Calculations on VW3Se7Te (P3m1, trigonal) with mBEEF yield a theoretical band gap of 0.00 eV.
Calculations on Cu2HgGeSe2Te2 (Fmm2) (+1.6% biaxial strain in the (010) plane) with r2SCAN yield a lowest optical phonon at the zone centre (negative if imaginary) of 25.47 cm⁻¹.
With r2SCAN+SOC, we obtain for Cu4Ni2Sn3Sb3 (R32, rhombohedral) (+3% biaxial strain in the (11-20) plane) a density of states within about 0.4 eV of the Fermi level of 0.399 states/eV per atom.
Calculations on ordered HfZr0.5Ti0.5N (Amm2, orthorhombic) with PBEsol yield a density of states within about 0.2 eV of the Fermi level of 0.445 states/eV per atom, a Drude plasma energy (mean over directions) of 3.817 eV and a resistivity times mean free path, ρλ (mean over directions) of 14.83 10⁻¹⁶ Ω m².
With LDA, we obtain for TaZn3 (P-6m2, hexagonal) a density of states within about 0.2 eV of the Fermi level of 0.528 states/eV per atom and a mean Fermi velocity of 5.358 10⁵ m/s.
With PBEsol, we obtain for Zr4RuAlC2 (P-6m2, hexagonal) an energy of formation of -0.60 eV/atom.
Calculations on AgHg2InTe4 (I-42m, tetragonal) with PBEsol yield a bulk modulus of 43 GPa.
With PBEsol, we obtain for GdTi2Mn3 (P4/mmm, tetragonal) (remark: not the ground state) an energy of formation of 0.01 eV/atom.